Calculations on AcTaO4 (No. 88) with DFT-r2SCAN yield a ΔEf of -3.51 eV per atom.

With DFT-r2SCAN, we obtain for Li2PtN (No. 164) a ΔEf of -0.43 eV per atom.

Calculations on CsAg3O2 (P-3m1) with DFT-r2SCAN yield a ΔEf of -0.46 eV per atom.

With r2SCAN+rVV10, we obtain for rubidium germanium bromide (No. 160) a ΔEf of -1.17 eV per atom.